## bare Ta(110), Hf atom (bonded to 4 Cl, and to 2 Ta of the surface) of intact adsorbed HfCl4, coverage 0.81 per nm²
r²SCAN+rVV10 results
remark: partly dissociated, with a bond stretched by over 18%
shortest bond length Hf-Cl: 2.47 Å
longest bond length Hf-Cl: 2.83 Å
bond length Hf-Ta (to the surface): 2.76 Å
height above the adsorbate-free surface's top heavy atom: 2.3 Å